{"formula": "RbNaTlBi", "sg": "R3m, rhombohedral", "xc": "MACE-MPA-0 (machine-learned potential)", "elastic constant C44 [GPa]": 4.99, "Poisson's ratio (Hill average)": 0.248, "longitudinal speed of sound in a polycrystal [km/s]": 1.875, "transverse speed of sound in a polycrystal [km/s]": 1.085, "elastic Debye temperature [K]": 103.1}
{"formula": "Ag2CuAl2", "sg": "R-3m, rhombohedral", "xc": "PET-OMat-S (machine-learned potential)", "elastic constant C44 [GPa]": 18.97, "Poisson's ratio (Hill average)": 0.400, "longitudinal speed of sound in a polycrystal [km/s]": 4.170, "transverse speed of sound in a polycrystal [km/s]": 1.700, "elastic Debye temperature [K]": 228.5}
{"formula": "ordered W1.5Mo1.5Al", "sg": "R32, rhombohedral", "xc": "EAM (force field)", "elastic constant C44 [GPa]": 129.5, "Poisson's ratio (Hill average)": 0.317, "longitudinal speed of sound in a polycrystal [km/s]": 6.098, "transverse speed of sound in a polycrystal [km/s]": 3.156, "elastic Debye temperature [K]": 412.8}
{"formula": "Y3RhAl3Sn2", "sg": "P-62m, hexagonal", "xc": "SevenNet-0 (machine-learned potential)", "elastic constant C44 [GPa]": 27.66, "Poisson's ratio (Hill average)": 0.376, "longitudinal speed of sound in a polycrystal [km/s]": 4.077, "transverse speed of sound in a polycrystal [km/s]": 1.819, "elastic Debye temperature [K]": 217.9}
{"formula": "ordered Cd0.75Zn0.25Se", "sg": "I-42m, tetragonal", "xc": "GGA-PBEsol", "elastic constant C44 [GPa]": 26.00, "Poisson's ratio (Hill average)": 0.353, "longitudinal speed of sound in a polycrystal [km/s]": 3.773, "transverse speed of sound in a polycrystal [km/s]": 1.799, "elastic Debye temperature [K]": 202.2}
{"formula": "PdAg4Zn5", "sg": "P4/mmm, tetragonal", "xc": "MACE-MPA-0 (machine-learned potential)", "elastic constant C44 [GPa]": 50.11, "Poisson's ratio (Hill average)": 0.393}
{"formula": "ordered Hg0.4Zn0.6Se0.6Te0.4", "sg": "R3m, rhombohedral", "xc": "MACE-MPA-0 (machine-learned potential)", "elastic constant C44 [GPa]": 14.40, "Poisson's ratio (Hill average)": 0.332, "longitudinal speed of sound in a polycrystal [km/s]": 3.234, "transverse speed of sound in a polycrystal [km/s]": 1.621, "elastic Debye temperature [K]": 176.3}
{"formula": "CaZn2Sn2", "sg": "Fmmm", "xc": "MACE-MPA-0 (machine-learned potential)", "elastic constant C44 [GPa]": 16.78, "Poisson's ratio (Hill average)": 0.366, "longitudinal speed of sound in a polycrystal [km/s]": 3.482, "transverse speed of sound in a polycrystal [km/s]": 1.603, "elastic Debye temperature [K]": 186.4}
{"formula": "Cd3Zn2SeTe4", "sg": "R3m", "xc": "PET-MAD-S 1.6 (machine-learned potential)", "elastic constant C44 [GPa]": 16.05, "Poisson's ratio (Hill average)": 0.313, "longitudinal speed of sound in a polycrystal [km/s]": 3.449, "transverse speed of sound in a polycrystal [km/s]": 1.799, "elastic Debye temperature [K]": 190.3}
{"formula": "Au6CuSn12", "sg": "R-3, rhombohedral", "xc": "SevenNet-l3i5 (machine-learned potential)", "elastic constant C44 [GPa]": 7.23, "Poisson's ratio (Hill average)": 0.437, "longitudinal speed of sound in a polycrystal [km/s]": 2.745, "transverse speed of sound in a polycrystal [km/s]": 0.916, "elastic Debye temperature [K]": 103.8}
{"formula": "BaLaPd2P2", "sg": "P-3m1", "xc": "MACE-MPA-0 (machine-learned potential)", "elastic constant C44 [GPa]": 27.29, "Poisson's ratio (Hill average)": 0.333, "longitudinal speed of sound in a polycrystal [km/s]": 4.201, "transverse speed of sound in a polycrystal [km/s]": 2.104, "elastic Debye temperature [K]": 247.4}
{"formula": "ordered Mg0.25Hg0.25Zn0.5Te", "sg": "I-4, tetragonal", "xc": "GGA-PBEsol", "elastic constant C44 [GPa]": 23.61, "Poisson's ratio (Hill average)": 0.327, "longitudinal speed of sound in a polycrystal [km/s]": 3.391, "transverse speed of sound in a polycrystal [km/s]": 1.721, "elastic Debye temperature [K]": 183.3}
{"formula": "AlSiO3", "sg": "P-31m, trigonal", "xc": "Hartree-Fock", "elastic constant C44 [GPa]": 76.41, "Poisson's ratio (Hill average)": 0.248, "longitudinal speed of sound in a polycrystal [km/s]": 10.26, "transverse speed of sound in a polycrystal [km/s]": 5.940, "elastic Debye temperature [K]": 892.9}
{"formula": "HfNi5", "sg": "F-43m, cubic", "xc": "r2SCAN meta-GGA", "elastic constant C44 [GPa]": 110.0, "largest spin moment on one atom [μB]": 0.614, "Poisson's ratio (Hill average)": 0.287, "longitudinal speed of sound in a polycrystal [km/s]": 5.609, "transverse speed of sound in a polycrystal [km/s]": 3.067, "elastic Debye temperature [K]": 443.7}
{"formula": "ordered Ba0.5Ca0.5Ni2Ge", "sg": "P-6m2, hexagonal", "xc": "PET-OMat-S (machine-learned potential)", "elastic constant C44 [GPa]": 14.69, "Poisson's ratio (Hill average)": 0.303, "longitudinal speed of sound in a polycrystal [km/s]": 4.272, "transverse speed of sound in a polycrystal [km/s]": 2.270, "elastic Debye temperature [K]": 281.7}
{"formula": "Sc2NS", "sg": "P63/mmc", "xc": "PET-MAD-S 1.6 (machine-learned potential)", "elastic constant C44 [GPa]": 116.7, "Poisson's ratio (Hill average)": 0.177, "longitudinal speed of sound in a polycrystal [km/s]": 8.518, "transverse speed of sound in a polycrystal [km/s]": 5.338, "elastic Debye temperature [K]": 722.2}
{"formula": "Bi6O8S", "sg": "R-3, rhombohedral", "xc": "MACE-MPA-0 (machine-learned potential)", "elastic constant C44 [GPa]": 20.79, "Poisson's ratio (Hill average)": 0.204}
{"formula": "Y5PdCu4", "sg": "P4/mmm", "xc": "PET-OMAD-S (machine-learned potential)", "elastic constant C44 [GPa]": 35.55, "Poisson's ratio (Hill average)": 0.308, "longitudinal speed of sound in a polycrystal [km/s]": 4.260, "transverse speed of sound in a polycrystal [km/s]": 2.244, "elastic Debye temperature [K]": 274.2}
{"formula": "W2Pd", "sg": "P4/nmm, tetragonal", "xc": "PET-OMat-S (machine-learned potential)", "elastic constant C44 [GPa]": 90.98, "Poisson's ratio (Hill average)": 0.352, "longitudinal speed of sound in a polycrystal [km/s]": 4.650, "transverse speed of sound in a polycrystal [km/s]": 2.220, "elastic Debye temperature [K]": 296.3}
{"formula": "Rh7Pt2", "sg": "P-31m, trigonal", "xc": "PET-MAD-S 1.6 (machine-learned potential)", "elastic constant C44 [GPa]": 121.6, "Poisson's ratio (Hill average)": 0.272, "longitudinal speed of sound in a polycrystal [km/s]": 5.372, "transverse speed of sound in a polycrystal [km/s]": 3.006, "elastic Debye temperature [K]": 412.3}
{"formula": "Sc3Pd2Al3Si", "sg": "P-62m, hexagonal", "xc": "PET-MAD-S 1.6 (machine-learned potential)", "elastic constant C44 [GPa]": 62.36, "Poisson's ratio (Hill average)": 0.297, "longitudinal speed of sound in a polycrystal [km/s]": 5.761, "transverse speed of sound in a polycrystal [km/s]": 3.098, "elastic Debye temperature [K]": 396.6}
{"formula": "ordered InP0.75Sb0.25", "sg": "R3m, rhombohedral", "xc": "PET-OMat-S (machine-learned potential)", "elastic constant C44 [GPa]": 12.22, "Poisson's ratio (Hill average)": 0.326, "Vickers hardness (empirical estimate) [GPa]": 2.952, "longitudinal speed of sound in a polycrystal [km/s]": 3.944, "transverse speed of sound in a polycrystal [km/s]": 2.005, "elastic Debye temperature [K]": 218.3}
{"formula": "Ti3Ir2Zn3", "sg": "P-62m, hexagonal", "xc": "MACE-MPA-0 (machine-learned potential)", "elastic constant C44 [GPa]": 53.44, "Poisson's ratio (Hill average)": 0.330, "longitudinal speed of sound in a polycrystal [km/s]": 4.230, "transverse speed of sound in a polycrystal [km/s]": 2.130, "elastic Debye temperature [K]": 284.2}
{"formula": "BaSb2", "sg": "I41/amd, tetragonal", "xc": "MACE-MPA-0 (machine-learned potential)", "elastic constant C44 [GPa]": 3.82, "Poisson's ratio (Hill average)": 0.476, "longitudinal speed of sound in a polycrystal [km/s]": 2.664, "transverse speed of sound in a polycrystal [km/s]": 0.574, "elastic Debye temperature [K]": 60.48}